First-principles data

We ran DFT (r2SCAN) on an O atom (bonded to 3 Ga; 3.70 Å from the defect) at an O vacancy (charge 0; the missing O was bonded to 3 Ga; nearest metals Ga at 1.4 Å, Ga at 1.8 Å, Ga at 2.2 Å, Ga at 2.8 Å and Ga at 3.0 Å) in Ga2O3 in the amorphous state (remark: not checked against measurements; a learned potential made the glass; with the core hole its sign may differ) and found that its initial-state O 1s binding-energy shift (relative to its element's mean in the defect-free film) is -0.22 eV and its initial-state O 1s binding-energy shift (relative to the same atom without the defect) is 0.15 eV.
When interstitial Cl in zinc-blende BP (F-43m) (charge +1) is calculated with r2SCAN + T-matrix (remark: not checked against measurements), the lowest resonant phonon-scattering frequency (sharp or broad, from the scattering phase shifts) is 2.8 THz.
When V_S + H near the interface of amorphous HfO2 on single-layer MoS2 (1.5 Å from interface 1 in monolayer MoS2) is calculated with HSE06+D3(BJ) (remark: one site in one model; not checked against measurements), the binding energy (positive if bound) relative to a free H atom (charge -2 before and after) is 2.53 eV.
We ran RPBE//r2SCAN+rVV10 on the reaction CoI* + Cl* + HI(g) → CoI2* + HCl(g) at the added Co atom (originally bonded to 4 Cl) on CoCl2(10-14) carrying one additional CoCl2 formula unit (A = 1.49 nm² per surface cell) (remark: not checked against measurements; its electronic state is in doubt) and found that its reaction energy of the ligand's uptake is -0.17 eV.
When HCOOH* dissociation to HCOO* and H* on the Rh(111) surface at a Cp precoverage of 1.3 nm⁻² (lateral cell area: 1.57 nm²) is calculated with harmonic transition-state theory on rev-vdW-DF2 (remark: this method missed its lab check on clean surfaces' barriers; any barrier to entering the layer is left out), the log10 of the reaction probability per collision from the gas (300 °C, if the layer doesn't block it) is 0.0.
We ran HISS on the Mn-S pair (MnGa–SN) in α-GaN (total magnetic moment 3 μB for q = +2 and 4 μB for q = +1) (remark: the pair isn't bound at some charges; such barriers missed their lab check, and real ones can be far lower) and found that its classical capture barrier from the configuration-coordinate curves (hole capture at charge +1) is 0.03 eV and its Marcus capture barrier (hole capture at charge +1) is 0.03 eV.
We ran DFT (PBEsol) on an interstitial Pd atom (Pd_i) in α-quartz GeO2 (in the energetically most favorable arrangement on its migration route) (remark: a rival form or path lies close; not checked against measurements) and found that its relaxation volume (charge +2, Fermi level at the valence band top) is 6.6 Å³ and its relaxation volume (charge +2, Fermi level at the conduction band bottom) is 16.6 Å³.
When an O atom (bonded to 2 In and 1 Zn at 1.92 to 2.12 Å) in amorphous In-Zn-O with In:Zn = 1:1 (sample 6, generated by quenching, no defect introduced) is calculated with r2SCAN with semicore states (remark: such values missed their lab check; a learned potential made the glass), the quadrupole coupling C_Q of ¹⁷O is 3.78 MHz.